First-principles data

Q: What does HSE06 ΔSCF on r2SCAN+rVV10 geometries give for an O atom (bonded to N and Hf of the surface) of adsorbed atomic O on aminated m-HfO₂(001) surface with bridging NH₂ and bridging OH coverages of 3.8 and 3.8 nm⁻², respectively (coverage 0.95 per nm²) (remark: its lab check passed, but had no case like this; the surface is metastable, as it has a lower form; at best metastable, as a reacted form is lower; a bond of the surface opens)?
A: The O 1s binding energy (referenced to the vacuum level of the adsorbate-free surface, calibrated to one measured line) is 535.71 eV and the XPS chemical shift of O 1s from the substrate component is 1.02 eV.

Q: What does PBEsol ΔSCF on r2SCAN+rVV10 geometries give for a surface O atom (bonded to H and 2 Al, and to Ga of the adsorbate; 0.1 Å above the adsorbate-free surface's top heavy atom) beside the adsorbed product of the step O-H* + O-GaEt2* → (O)2GaEt* + C2H6 (earlier: GaEt3 binds at O-H and loses Et as C2H6) on hydroxyl-terminated α-Al₂O₃(0001) at a bridging OH coverage of 15.3 nm⁻² (coverage 0.73 per nm²) (remark: its lab check passed, but had no case like this; the product may have lower forms)?
A: The O 1s binding energy (referenced to the vacuum level of the adsorbate-free surface, calibrated to one measured line) is 536.74 eV and the XPS chemical shift of O 1s from the substrate component is 2.40 eV.

Task: estimate the HSE06 ΔSCF on r2SCAN+rVV10 geometries result for an O atom (in Cl2HOV; bonded to H and V; accepting an H bond from O) of the adsorbed product of the step O-VCl3* + H2O + H2O → O-VCl2(OH)* + HCl + H2O (earlier: VCl4 binds at O-H and loses Cl as HCl) on α-cristobalite SiO₂(101) surface with 4.9 single silanol groups per nm² (coverage 0.61 per nm²) (remark: its lab check passed, but had no case like this; the product may have lower forms).
Answer: O 1s binding energy (referenced to the vacuum level of the adsorbate-free surface, calibrated to one measured line) 537.93 eV and XPS chemical shift of O 1s from the substrate component -0.02 eV

Q: What does HSE06 ΔSCF on r2SCAN+rVV10 geometries give for a surface O atom (bonded to 2 H and Zn; donating 2 H bonds to O; 0.6 Å above the adsorbate-free surface's top heavy atom) beside reacted SiH4 (split into SiH3 (on O) and H (on Zn)) on hydroxylated wurtzite ZnO(0001), with 5.6 bridging OH per nm² (coverage 0.92 per nm²) (remark: its lab check passed, but had no case like this; the slab has an unscreened polarization field; the slab's own field lowers the top's lines by roughly 0.2 eV against the substrate's; other products may be lower)?
A: The O 1s binding energy (referenced to the vacuum level of the adsorbate-free surface, calibrated to one measured line) is 535.62 eV and the XPS chemical shift of O 1s from the substrate component is 2.51 eV.

Task: estimate the HSE06 ΔSCF on r2SCAN+rVV10 geometries result for a surface O atom (bonded to 2 Ti, and to Si of the adsorbate; 0.7 Å below the adsorbate-free surface's top heavy atom) beside intact adsorbed SiCl4 on hydroxylated anatase TiO2(001), with 4.7 terminal OH per nm² (coverage 0.78 per nm²) (remark: its lab check passed, but had no case like this; the real surface's full reconstruction is left out).
Answer: O 1s binding energy (referenced to the vacuum level of the adsorbate-free surface, calibrated to one measured line) 536.95 eV and XPS chemical shift of O 1s from the substrate component 1.20 eV

Q: What does PBEsol ΔSCF on r2SCAN+rVV10 geometries give for a surface O atom (bonded to H and Zr, and to Si of the adsorbate; 0.4 Å above the adsorbate-free surface's top heavy atom) beside intact adsorbed SiHCl3 on hydroxylated monoclinic ZrO₂ (1̄11) facet with 4.5 μ-OH groups per nm² (coverage 0.75 per nm²) (remark: its lab check passed, but had no case like this; at best metastable, as a reacted form is lower; a bond of the surface opens)?
A: The O 1s binding energy (referenced to the vacuum level of the adsorbate-free surface, calibrated to one measured line) is 537.07 eV and the XPS chemical shift of O 1s from the substrate component is 2.24 eV.

Q: What does PBEsol ΔSCF on r2SCAN+rVV10 geometries give for a surface O atom (bonded to 2 Zn, and to B of the adsorbate; 0.1 Å below the adsorbate-free surface's top heavy atom) beside the adsorbed product of the step O-H* + O-BCl2* → (O)2BCl* + HCl (earlier: BCl3 binds at O-H and loses Cl as HCl) on amorphous InGaZnO₄ bearing 6.9 OH groups per square nanometer (coverage 0.86 per nm²) (remark: its lab check passed, but had no case like this; one small patch, and a learned potential made the glass; the surface is metastable, as it has a lower form; the product may have lower forms)?
A: The O 1s binding energy (referenced to the vacuum level of the adsorbate-free surface, calibrated to one measured line) is 535.91 eV and the XPS chemical shift of O 1s from the substrate component is 1.27 eV.

Q: What does PBEsol ΔSCF on r2SCAN+rVV10 geometries give for an O atom (in C4H10O2Sb; bonded to C and Sb; one of 2 alike) of the adsorbed product of the step Si-H* + Sb(OEt)3 → Si-Sb(OEt)2* + EtOH on (2×1)-reconstructed Si(100) surface with each dimer atom capped by one H (coverage 0.85 per nm²) (remark: its lab check passed, but had no case like this; the product may have lower forms; less sure, as electrons probably drifted into a level that the hole pulls down)?
A: The O 1s binding energy (referenced to the vacuum level of the adsorbate-free surface, calibrated to one measured line) is 535.79 eV.

Q: What does HSE06 ΔSCF on r2SCAN+rVV10 geometries give for a surface O atom (bonded to H and Al, and to Si of the adsorbate; donating an H bond to O; level with the adsorbate-free surface's top heavy atom) beside intact adsorbed SiH2Cl2 on (OH + H)/AlN(101̄0) (one Al-OH bond per top Al, one N-H bond per top N) (coverage 1.08 per nm²) (remark: its lab check passed, but had no case like this; the surface is metastable, as it has a lower form)?
A: The O 1s binding energy (referenced to the vacuum level of the adsorbate-free surface, calibrated to one measured line) is 537.68 eV.

Q: What does r2SCAN ΔSCF on r2SCAN+rVV10 geometries give for a surface O atom (bonded to Si, and to Hf of the adsorbate; accepting an H bond from N; 0.3 Å below the adsorbate-free surface's top heavy atom) beside intact adsorbed HfI4 on a-Si₂N₂O terminated by NH₂ (1.7 nm⁻²), OH (3.4 nm⁻²) and NH (3.4 nm⁻²) (coverage 0.85 per nm²) (remark: its lab check passed, but had no case like this; one small patch, and a learned potential made the glass; the surface is metastable, as it has a lower form; a bond of the surface opens)?
A: The O 1s binding energy (referenced to the vacuum level of the adsorbate-free surface, calibrated to one measured line) is 535.32 eV, the XPS chemical shift of O 1s from the substrate component is -1.03 eV, the initial-state part of BE(O 1s) − BE(substrate O 1s) is -0.53 eV and the final-state contribution to the O 1s core-level shift relative to the substrate peak is -0.50 eV.

Task: estimate the HSE06 ΔSCF on r2SCAN+rVV10 geometries result for an O atom (in CHO2; bonded to C, and to Ga of the surface; one of 2 alike) of reacted HCOOH (split into CHO2 (on Ga) and H (on N)) on clean (101̄0)-oriented GaN surface (coverage 1.01 per nm²) (remark: its lab check passed, but had no case like this; other products may be lower).
Answer: O 1s binding energy (referenced to the vacuum level of the adsorbate-free surface, calibrated to one measured line) 537.65 eV

Q: What does HSE06 ΔSCF on r2SCAN+rVV10 geometries give for an O atom (bonded to Mo, and to C of the surface) of intact adsorbed MoO2Cl2 on symmetrically dimerized bare diamond(100)(2×1) surface (coverage 0.99 per nm²) (remark: its lab check passed, but had no case like this; partly dissociated, with a bond stretched by over 18%)?
A: The O 1s binding energy (referenced to the vacuum level of the adsorbate-free surface, calibrated to one measured line) is 536.97 eV.

Q: What does r2SCAN ΔSCF on r2SCAN+rVV10 geometries give for an O atom (in CO; bonded to C, and to 2 W of the surface) of reacted COS (split into CO (on W) and S (on W)) on uncovered (110) face of tungsten (coverage 0.88 per nm²) (remark: its lab check passed, but had no case like this; other products may be lower)?
A: The O 1s binding energy (referenced to the Fermi level, calibrated to one measured line) is 531.70 eV.

Task: estimate the HSE06 ΔSCF on r2SCAN+rVV10 geometries result for a surface O atom (bonded to 2 H and 2 La; donating an H bond to F, donating an H bond to O; 0.2 Å above the adsorbate-free surface's top heavy atom) beside the adsorbed product of the step O-H* + WF6 → O-WF5* + HF on hexagonal La₂O₃(0001) hydroxylated to 10.0 OH groups/nm² (coverage 0.83 per nm²) (remark: its lab check passed, but had no case like this; one of several forms of this termination; the surface is metastable, as it has a lower form; the product may have lower forms; a little less sure, as it converged slowly).
Answer: O 1s binding energy (referenced to the vacuum level of the adsorbate-free surface, calibrated to one measured line) 536.13 eV

Q: What does HSE06 ΔSCF on r2SCAN+rVV10 geometries give for a surface O atom (bonded to H and 3 Cu; donating an H bond to O; 0.4 Å below the adsorbate-free surface's top heavy atom) beside reacted 2,2,6,6-tetramethyl-3,5-heptanedione (enol) (split into C11H19O2 (on Cu) and H (on O)) on clean (111)-oriented Cu₂O surface (coverage 0.81 per nm²) (remark: its lab check passed, but had no case like this; another termination may be more stable; the surface is metastable, as it has a lower form; includes a rearrangement of the slab; other products may be lower)?
A: The O 1s binding energy (referenced to the vacuum level of the adsorbate-free surface, calibrated to one measured line) is 537.61 eV and the XPS chemical shift of O 1s from the substrate component is 1.94 eV.

Task: estimate the LAK ΔSCF on r2SCAN geometries result for an added O atom (bonded to 5 Ti at 2.09 to 2.23 Å; 2.4 Å into the electrode from the electrode's outer plane) at interstitial O (2.4 Å into the electrode from the electrode's outer plane) in a stack of TiN(001)/m-HfO₂(010)/TiN(001) (+7.5 O/nm²) (remark: atoms' shifts narrowly missed their lab check; one small model of the interface; includes a wider rearrangement of the stack).
Answer: O 1s BE (vs. EF, calibrated to one measured line) 530.88 eV

Q: What does PBEsol ΔSCF on r2SCAN+rVV10 geometries give for an O atom (bonded to H and C, and to 2 Ta of the surface) of intact adsorbed iPrOH on uncovered (110) face of tantalum (coverage 0.81 per nm²) (remark: at best metastable, as a reacted form is lower)?
A: The O 1s binding energy (referenced to the Fermi level, calibrated to one measured line) is 533.71 eV.